Compound & System & Method & Remark & Result \\
\hline
clean NiO(100) with adsorbed TiCl$_{4}$ & molecular adsorption, coverage 0.73 nm⁻² & r2SCAN+rVV10 & no Hubbard U & substrate deformation energy E$_{def}$,sub 0.82 eV; distortion energy of the adsorbate, E$_{dist}$,ads 2.78 eV; adsorbate-surface interaction energy E$_{int}$ at the adsorbed geometry -6.43 eV; E$_{ads}$,nl (nonlocal dispersion part of the adsorption energy) -0.65 eV; change in zero-point energy upon adsorption 0.04 eV; highest adsorbate harmonic frequency 693 1/cm \\
CoCp2 adsorbed on bare α-quartz SiO2(0001), closed by siloxane bridges & molecular adsorption, coverage 0.70 nm⁻² & r2SCAN+rVV10 & - & substrate deformation energy E$_{def}$,sub 0.00 eV; distortion energy of the adsorbate, E$_{dist}$,ads 0.01 eV; adsorbate-surface interaction energy E$_{int}$ at the adsorbed geometry -0.44 eV; E$_{ads}$,nl (nonlocal dispersion part of the adsorption energy) -0.33 eV \\